r2SCAN+rVV10 predicts that β-Si$_{3}$N$_{4}$(0001) carrying NH$_{2}$ at 6.0 per nm² and NH at 6.0 per nm², with 0.7 NH$_{2}$ per nm² converted to Cl (1.50 nm² cell) has a mean Bader charge per added chlorine atom bonded to 1 Si of -0.81 e and an average Cl–Si bond length of added Cl bonded to 1 Si of 2.107 Å.
optB86b-vdW on r2SCAN geometries predicts that Cu solute in C1 Mo2 (Pbcn) (rich limits set by the pure elements or spontaneous vacancies, ignoring other compounds) (remark: the same calculation in r2SCAN missed its lab check) has an equilibrium activation energy for diffusion by the Mo vacancy mechanism, relative to its most stable site (Mo-rich limit) of 5.26 eV and a Q (V_Mo mechanism, equilibrium, C-rich, from the most stable site) of 4.98 eV.
r²SCAN gives interstitial Na in alpha-quartz SiO2 (P3221) (net spin 0 μB at charge +1 and 1 μB at charge 0) (remark: one charge is never the lowest (negative U); one vibration describes it poorly; from an extrapolated curve; such values missed their lab check) a S$_{HR}$ in charge state 0, from the geometry of charge state +1 of 110.
r²SCAN predicts that Cu at the Si position (Cu$_{\mathrm{Si}}$) in zinc blende Si$_{0.5}$Ge$_{0.5}$ (F$\bar{4}$3m) (an ordered alloy, in its lowest form at each charge) (remark: the spin is unsure; not checked against measurements) has a relaxation volume of the defect with charge -1, electron chemical potential at the VBM of -2.4 Å^3, a relaxation volume in charge state -1 with the Fermi level at the conduction band minimum of 0.4 Å^3, a minimum dE_f/dε over defect orientations for biaxial tensile strain in the (001) plane, q = -1, E$_{F}$ at the VBM of -116 meV/%, a (dE_f/dε_∥)_max over orientations, (001) biaxial strain, tension positive, q = -1, E$_{F}$ = E$_{VBM}$ of 83 meV/%, a minimum ∂E$_{form}$/∂ε over orientations, uniaxial tension along [110] with lateral relaxation, charge state -1, Fermi level at E$_{v}$ of -56 meV/% and a max ∂E$_{form}$/∂ε for [110] uniaxial stress, tension positive, maximum taken over orientations, charge state q = -1, ε$_{F}$ = VBM of 40 meV/%.
ωB97M(2) with measured sublimation enthalpies predicts that the reaction Ru(acac)2(CO)2(g) → Ru(s) + 3 C2H2(g) + 6 CO(g) + 4 H2(g) (acac: acetylacetonate) (remark: the same calculation in ωB97M-V missed its lab check) has an enthalpy of reaction at 298 K of 12.22 eV.
PBEsol (partly with r2SCAN force constants) + T-matrix and Boltzmann transport gives Zn at the C position (Zn$_{\mathrm{C}}$) in 3C-SiC (charge +1, 3 unpaired electrons, no free-carrier scattering, 1e20 defects/cm³, 300 K, relaxation-time approximation) (remark: the same calculation in r2SCAN missed its lab check on dopants that give free carriers; the defect's scattering is probably a little low; leaves out scattering by the defect's spin or reorientation; may not be converged in the phonon mesh; from a small supercell, whose images affect the defect strongly) a phonon frequency at 50% cumulative lattice thermal conductivity of 2.3 THz and a MFP below which phonons contribute 50% of the lattice thermal conductivity of 1100 nm.
r²SCAN predicts that an O atom (neighbours Ga at 1.96 Å (which has 5 O), In at 2.08 Å (4 O), Zn at 2.24 Å (5 O), In at 2.26 Å (6 O); 3.51 Å from the defect) at an O vacancy (charge +1; the missing O was bonded to 2 In and 1 Ga; nearest metals In at 2.0 Å, In at 2.1 Å, Ga at 2.3 Å, Ga at 3.5 Å and In at 3.8 Å) in a-InGaZnO$_{4}$ (cooling rate 270 K/ps) (remark: a learned potential made the glass; this form is never the stable one in HSE06) has an integrated s spin density within the atom's PAW sphere of 0.006 electrons and a n$_{p}$↑ − n$_{p}$↓ within the atomic PAW sphere of 0.084 electrons.
LDA predicts that Hf$_{0.5}$Zr$_{0.5}$O$_{2}$:Ce (Pca2₁, Ce on 6.25% of cation sites) ((001) film at -1% biaxial strain, one quasi-random Hf15Zr15Ce2O64 cell, single domain, axis 1 the long one and 3 along the polarization as counted from fluorite) (remark: not checked against measurements) has an elastic tensor component C$_{44}$ of 89 GPa, an elastic tensor component C$_{55}$ of 96 GPa and an elastic tensor component C$_{66}$ of 138 GPa.
r2SCAN+rVV10 predicts that a stack of α-In2Se3-type In2S3 (fourfold side down), α-In2Se3-type In2S3 (fourfold side up) and α-In2Se3-type In2S3 (fourfold side down) (bottom to top) in AbBcA BcAaB AbBcA stacking (sites lettered from the bottom, anions in capitals) (remark: not checked against measurements) has a mean on-site electrostatic potential of layer 2 with respect to that of layer 1 (layers labeled from the bottom) of 7.8 mV, a Δn$_{e}$ transferred upwards from layer 1 to layer 2 of 0.00 ×10¹² cm⁻², a mean on-site electrostatic potential of layer 3 with respect to that of layer 2 (layers labeled from the bottom) of -12.2 mV and a Δn$_{e}$ transferred upwards from layer 2 to layer 3 of 0.05 ×10¹² cm⁻².
HSE06 on r2SCAN geometries predicts that diamond-structure Ge (Fd-3m) in which As replaces 0.781% of the atoms (N_As = 3.4×10²⁰ cm⁻³) (periodic array of neutral dopants, at the undoped r2SCAN lattice, no spin-orbit coupling, conduction band edge taken at L) (remark: not checked against measurements) has a shift of the valence band maximum on doping, referenced to the host atomic cores of -0.033 eV, an unfolded spectral weight of the valence band maximum of 99 %, an As share of the VB edge of 0.6 %, a doping-induced conduction band edge shift (aligned at the host cores) of -0.068 eV, a spectral weight retained by the conduction band edge of 96 % and an As-projected weight of the conduction-band edge of 1.3 %.
r2SCAN + Kubo-Greenwood on PBEsol geometries gives random substitution of nitrogen by oxygen in N1 Ti1 (Fm$\bar{3}$m) (5.8 per 100 lattice sites, or 12% of the N sites, atoms at rest, averaged over directions) (remark: not checked against measurements) a ρ$_{res}$ of 24.2 micro-ohm cm and a residual electrical resistivity normalized by defect concentration of 4.2 μΩ cm per % of sites.
GGA-PBEsol predicts that the band of the bend of OH bonded to two Al (the 3rd highest in wavenumber of 3 such; one mode per cell) at the reacting site before the step O-H* + MoCl5 → O-MoCl4* + HCl on OH-terminated α-Al$_{2}$O$_{3}$(0001) with 15.3 bridging OH nm⁻² (1.4 nm² cell) (remark: not checked against measurements; less sure, as it couples to atoms that were held; rough, from few k-points) has an IR band intensity per simulation cell (sum over both field directions parallel to the surface) of 640 km/mol.